Calculated properties

Crystal & Space group & Case & measured & Theory & Remark & Result \\
\hline
FePd & Pm-3m & under an applied pressure of 4.5 GPa & FePd (CuAu (L1_0) type, ordered, P4/mmm) at ambient pressure: ordered moment = 2.9 μB (for Fe, extrapolated to 0 K, neutron diffraction and magnetization) & LDA & not the ground state & average DOS within approximately ±0.2 eV of the Fermi level 1.476 states/eV per atom; average Fermi velocity 2.704 10⁵ m/s; spin polarisation of the electronic states near the Fermi level -86.99 %; maximum atom-resolved spin moment 2.831 Bohr magnetons \\
Lu3InN4 & I4/mmm & - & - & GGA-PBEsol & - & bulk elastic modulus 181 GPa \\
Li6Pb5Al & P3m1 & - & - & GGA-PBE & - & average DOS within approximately ±0.4 eV of the Fermi level 0.329 states/eV per atom \\
Sr4FeNbO8 & Cmmm & - & - & PBE+U & - & a 5.655 angstrom; lattice parameter b 12.76 angstrom; unit-cell edge length c 5.650 angstrom \\